First-principles data

With RPBE//r²SCAN+rVV10, we obtain for the reaction Ta(NtBu)(NMe2)3 → C10H26N4Ta* + H* (by C-H scission; Ta(NtBu)(NMe2)3 = (tert-butylimido)tris(dimethylamido)tantalum) on Mo(110) (clean surface) (1.12 nm² surface unit cell) (remark: not checked against measurements) a reaction energy (from the separated reactants to the adsorbed products, with the surface annealed) of -0.44 eV.